1. tetragonal Nd$_3$Si$_6$N$_{11}$ (P4bm): HSEsol (remark: 4f levels left out) calculated minimum direct energy gap 4.15 eV
2. triclinic Ga$_5$V$_4$O$_{16}$(PO$_4$)·H$_2$O (P1): r²SCAN calculated band gap 3.72 eV
3. Zr2GeSeS4 (P21/m), (100) surface: r²SCAN E$_{surf}$ 0.04 J/m2
4. tetragonal Au$_2$Os$_2$TaTi$_2$ (I4/mmm): r²SCAN crystal density 15.74 g cm⁻³, energy relative to the most stable decomposition products 112 meV atom⁻¹, E$_{coh}$ 6.22 eV per atom, density of states at the Fermi energy 0.78 per eV per atom
5. monoclinic Ga$_2$Cu$_2$Li$_4$Cs$_4$Se$_5$S$_3$ (C2): DD-RSH-CAM with spin-orbit coupling calculated E$_g$^dir − E$_g$ (DD-RSH-CAM) 0.01 eV
6. tetragonal IrGaBa$_2$O$_2$ (P4/nmm): r²SCAN volume per atom 20.1 Å^3/atom
7. Mg2Tc(BF4)6 (R-3): r²SCAN+rVV10 calculated band gap 3.12 eV
8. LaSe2 (P21/c): HSE06 volume per atom 26.1 Å^3/atom
9. trigonal W$_4$NiS$_8$ (P-3m1): r²SCAN crystal density 7.65 g cm⁻³, energy relative to the most stable decomposition products 53 meV atom⁻¹, E$_{coh}$ 5.41 eV per atom
10. Zr5N6 (C2/m), neutral N vacancy: r²SCAN net moment change per monovacancy (ΔM$_{vac}$) 0.00 Bohr magnetons
11. cubic Mo$_3$Zn$_2$Tl$_2$O$_{12}$ (P2$_1$3): r²SCAN calculated band gap 4.09 eV
12. hexagonal Mn$_4$TaHf (P-6m2), (10-11) face: r²SCAN E$_{surf}$ 2.43 J/m2